Calculated properties

Within r2SCAN, Ca3Ni8Pd in R-3m is found to have a bulk modulus of 115 GPa. orthorhombic Ga₅P₃Se₃ in Pmm2, orthorhombic was studied in r2SCAN, where its bulk modulus equals 60 GPa.